DFT results

compound & space group & theory & theoretical smallest direct gap [eV] & expt. \\
\hline
zincblende zinc selenide & F$\bar{4}$3m, No. 216 & GW (G0W0@PBEsol) & 2.058 & band gap 2.7 eV (bulk) \\